When the F_O-V_O associate in hexagonal lanthanum(III) oxide (charge -2, spin 3/2, on the O site with 6 La at a mean 2.73 Å and the O site with 4 La at a mean 2.39 Å, about Cs symmetry, nucleus: F with 6 La at 2.64 to 2.96 Å and 1 O at 2.97 Å, part of the defect, 2.91 Å from the atom with the most spin) is calculated with DD-PBE0 on HSE06 geometries (remark: the ground state is unsure), the ¹⁹F isotropic hfc constant is 26.5 MHz, the anisotropic hf coupling A_aniso of ¹⁹F (A∥ = A_iso + 2A_aniso) is 3.45 MHz and the spin-up minus spin-down electron count in the atom's Voronoi cell is 0.078 electrons.
We ran hybrid DFT (HSE06) on F on O's site next to La on Al's site in alpha-Al2O3 in R-3c (charge 0, spin 1/2, about C1 symmetry, nucleus: F with 1 Al at 1.75 Å and 1 La at 2.22 Å, part of the defect, 2.72 Å from the atom with the most spin) (remark: this charge is never the stable one; in a test radical the isotropic part was over 25% off the all-electron value) and found that its ¹⁹F isotropic hfc constant is 588 MHz and its anisotropic hf coupling A_aniso of ¹⁹F (A∥ = A_iso + 2A_aniso) is 107 MHz.
When the Nb_Zr-F_i associate in monoclinic zirconium oxide (charge +1, spin 1/2, about C1 symmetry, nucleus: F with 2 O at 2.11 to 2.36 Å and 3 Zr at 2.25 to 2.44 Å, part of the defect, 2.11 Å from the atom with the most spin) is calculated with DD-PBE0 on HSE06 geometries (remark: a lower, rearranged state exists), the ¹⁹F isotropic hfc constant is 300 MHz, the anisotropic hf coupling A_aniso of ¹⁹F (A∥ = A_iso + 2A_aniso) is 178 MHz and the spin-up minus spin-down electron count in the atom's Voronoi cell is 0.090 electrons.